DFT results

According to mTASK, Nb4Al3 (I4/mmm) has an average DOS within approximately ±0.2 eV of the Fermi level of 0.783 states/eV per atom. According to WC, NbFe₂ (Fd-3m, #227) has an average DOS within approximately ±0.2 eV of the Fermi level of 1.431 states/eV per atom, a spin polarization P close to the Fermi level of -16.66 % and a largest atomic spin magnetic moment of 1.646 μ_B.